r2SCAN+SOC run on Bi₂O₂S₃Sr₂ [C2/m] finished: undoped Seebeck coefficient (best conducting, 900 K) = -328 μV/K, undoped Seebeck coefficient (second, 900 K) = 781 μV/K, undoped Seebeck coefficient (third, 900 K) = 794 μV/K
r2SCAN+SOC run on Ba2SmSbO6 [Fm-3m], holes finished: highest power factor over relaxation time (300 K) = 34 ×10¹⁰ W/(m K² s), highest power factor over relaxation time (600 K) = 59 ×10¹⁰ W/(m K² s), highest power factor over relaxation time (900 K) = 71 ×10¹⁰ W/(m K² s)
r2SCAN meta-GGA run on S₂Ta₃ [Aem2] finished: rms displacement along one axis at 298 K (Ta) = 0.057 Å, rms displacement along one axis at 298 K (S) = 0.068 Å
r2SCAN meta-GGA run on PdTi2S4 [C2/m] finished: electron phonon coupling lambda = 0.32, three lowest branches share of lambda = 44 %, superconducting temperature = 0.00 K, superconducting temperature anisotropic = 0.11 K, Sommerfeld coefficient with phonon enhancement = 4.8 mJ/(K² mol of formula units), states of both spins at Fermi level = 0.22 per eV per atom
HSE06+SOC run on BaMgPF [P4/nmm], electrons finished: Seebeck coefficient at 300 K (doping 1e+18 per cm³) = -412 μV/K, Seebeck coefficient at 300 K (doping 1e+19 per cm³) = -221 μV/K, Seebeck coefficient at 300 K (doping 1e+20 per cm³) = -76 μV/K
r2SCAN+rVV10 run on TaS3 [C2/m] finished: highest phonon frequency = 501 cm-1, mean phonon frequency = 253 cm-1, Debye temperature of the mean phonon frequency = 485 K, widest phonon gap = 61 cm-1, zero point energy = 47.0 meV/atom, isochoric specific heat at 298 K = 0.313 J/(g K)
r2SCAN+rVV10 run on CaSn₄Te₅ [Immm] finished: isochoric specific heat at 298 K = 0.213 J/(g K)
r2SCAN+U and HSE06 run on V9S8 [P1] (remark: signs depend on the cell's orientation) finished: piezoelectric stress coefficient (e31) = -0.80 C/m², piezoelectric stress coefficient (e32) = -0.38 C/m², piezoelectric stress coefficient (e33) = -0.27 C/m², piezoelectric stress coefficient (e34) = -0.53 C/m², piezoelectric stress coefficient (e35) = 0.95 C/m², piezoelectric stress coefficient (e36) = 0.20 C/m²
r2SCAN meta-GGA run on Ho₃NdS₆ [P2₁/m] finished: rms displacement at 298 K (Nd, a) = 0.082 Å, rms displacement at 298 K (Nd, b) = 0.076 Å, rms displacement at 298 K (Nd, c) = 0.084 Å, rms displacement at 298 K (Ho, a) = 0.088 Å, rms displacement at 298 K (Ho, b) = 0.082 Å, rms displacement at 298 K (Ho, c) = 0.084 Å
r2SCAN meta-GGA run on GdLi₃Sb₂ [P3̄m1], at 300 K finished: median free path (heat carriers) = 48 nm, median speed (heat carriers) = 2.1 km/s, median lifetime (heat carriers) = 23 ps
r2SCAN+rVV10 run on BrH₄P [P4/nmm] (remark: without LO-TO splitting) finished: highest zone-center phonon frequency = 2463 cm-1
r2SCAN meta-GGA run on InS₂Sc [R3m] finished: largest longitudinal e = 4.18 C/m², largest longitudinal d = 40.0 pC/N, largest shear d = 42.6 pC/N, size of hydrostatic d = 59.9 pC/N, largest longitudinal g = 43.5 mV m/N, largest thickness coupling k2 = 13.3 %
r2SCAN meta-GGA run on H₃NNaO₃P [P6₃] (remark: signs depend on the cell's orientation) finished: piezoelectric strain coefficient (d14) = -0.4 pC/N, piezoelectric strain coefficient (d15) = 10.3 pC/N, piezoelectric strain coefficient (d31) = 0.3 pC/N, piezoelectric strain coefficient (d33) = 8.8 pC/N
r2SCAN meta-GGA run on AgLi₂Sb [F4̄3m] finished: largest shear thickness coupling k2 = 0.0 %, largest clamped film e31f = 0.04 C/m², largest harvesting figure = 0.01 GPa
HSE06 hybrid DFT run on BiOSbSr₄ [Cmcm] finished: electronic permittivity = 7.47, refractive index = 2.73, birefringence = 0.089, reflectance below the gap = 0.216, electronic polarisability = 35.1 Å³ per formula unit
r2SCAN+SOC run on B₂N₄Sr₃ [Pm3̄m], holes finished: highest power factor over relaxation time (300 K) = 11 ×10¹⁰ W/(m K² s), highest power factor over relaxation time (600 K) = 25 ×10¹⁰ W/(m K² s), highest power factor over relaxation time (900 K) = 34 ×10¹⁰ W/(m K² s)